Simulation summary

Crystal; Case; Functional; Remark; F 1s BE (vs. E_vac of the adsorbate-free surface, one-point calibration to experiment) [eV]
amorphous Al2O3 with 7.2 OH per nm²; "F atom (in F5W; bonded to W) of the adsorbed product of the step O-H* + WF6 → O-WF5* + HF, coverage 0.90 per nm²"; PBEsol ΔSCF on r²SCAN+rVV10 geometries; "its lab check passed, but had no case like this; one small patch, and a learned potential made the glass; the surface is metastable, as it has a lower form; the product may have lower forms; less sure, as electrons probably drifted into a level that the hole pulls down"; 690.33